Simulation summary

DFT-PBE run on AlB2O6Y [C2/c, No. 15] finished: cell volume per atom = 8.8 Å³/atom
DFT-r2SCAN run on Co3NaSe6 [P-31m, No. 162] finished: cell volume per atom = 21.7 Å³/atom